LAK ΔSCF on r²SCAN geometries predicts that a Ga atom (with a share of the trapped electrons; neighbours O at 1.90, 1.92 and 1.96 Å; nearest metal In at 2.70 Å; 2.69 Å from the defect) at interstitial H (charge -1; as a hydroxyl; nearest metals Zn at 2.4 Å, Zn at 2.4 Å, Ga at 2.7 Å, In at 3.0 Å and Zn at 3.4 Å) in low-density amorphous structure of InGaZnO4 at 5.24 grams per cubic centimetre (remark: not checked against measurements; a learned potential made the glass; metals trap two of the electrons, and in HSE06 such forms are almost never as stable as charge +1; includes a lasting rearrangement of the glass; without the cell's charged background, about 0.2 eV higher per unit of positive charge) has a Ga 2p binding energy relative to the average for gallium in the defect-free film of -0.43 eV.